Calculated properties

r2SCAN predicts that Ho$_{3}$CuSnS$_{7}$ in P6$_{3}$, hexagonal has a largest longitudinal e of 0.78 C/m², a largest longitudinal d of 14.8 pC/N, a largest shear d of 16.4 pC/N, a size of hydrostatic d of 5.2 pC/N, a largest longitudinal g of 104 mV m/N and a largest thickness coupling k2 of 5.3 %.

r²SCAN+rVV10 and r²SCAN predicts that β-AgI in P6$_{3}$mc, hexagonal has a largest longitudinal e of 0.27 C/m², a largest longitudinal d of 20.9 pC/N, a largest shear d of 39.3 pC/N, a size of hydrostatic d of 1.2 pC/N, a largest longitudinal g of 322 mV m/N and a largest thickness coupling k2 of 2.9 %.

r2SCAN predicts that SrCaB5O9Cl·H2O in P1 has a largest longitudinal e of 1.02 C/m², a largest longitudinal d of 9.6 pC/N, a largest shear d of 18.2 pC/N, a size of hydrostatic d of 6.5 pC/N, a largest longitudinal g of 111 mV m/N and a largest thickness coupling k2 of 9.9 %.

r²SCAN+rVV10 and r²SCAN predicts that BaAg$_{2}$GeSe$_{2}$S$_{2}$ in C2, monoclinic has a largest longitudinal e of 0.12 C/m², a largest longitudinal d of 3.3 pC/N, a largest shear d of 9.8 pC/N, a size of hydrostatic d of 1.5 pC/N, a largest longitudinal g of 32.8 mV m/N and a largest thickness coupling k2 of 0.2 %.